Q: What does r²SCAN+U+rVV10 give for monoclinic Ca5MnCl12 (#12)?
A: The V/N is 26.6 A^3/atom.

Q: What does GGA-PBEsol give for tetragonal Ca2MgB2N4 (#122)?
A: The calculated E_g is 3.15 eV.

Task: estimate the AMSET without the carriers' screening of phonons (r²SCAN's bands fitted to HSE06's, with spin-orbit coupling) result for cubic TiPtSi (#216) (temperature: 900, bands: hse06, carriers: holes, doping: 19).
Answer: AMSET-calculated hole mobility μ_h at 900 K 12 cm² V⁻¹ s⁻¹, μ_h (AMSET, 900 K, second-best axis) 12 cm² V⁻¹ s⁻¹, relative contribution of polar optical phonons to hole scattering in the pure crystal at 900 K 88 %, intrinsic hole–polar-phonon scattering rate at 900 K 82.7 per ps, AMSET carrier mobility at a p-type doping level of 10¹⁹ cm⁻³ and T = 900 K 11 cm² V⁻¹ s⁻¹ and AMSET-predicted p-type electrical conductivity at a carrier density of 10¹⁹ cm⁻³ and T = 900 K 17 S/cm

Task: estimate the G0W0@r²SCAN result for orthorhombic Sc3Ir (#63) (start: r²SCAN).
Answer: τ_e at 2 eV (G₀W₀) 2.9 fs, G0W0 electron inelastic mean free path at 2 eV 0.6 nm, quasihole lifetime at 2 eV from one-shot GW 2.8 fs, hot-hole inelastic mean free path λ_h at 2 eV from one-shot GW 1.0 nm and G0W0 electron inelastic mean free path at 5 eV 0.2 nm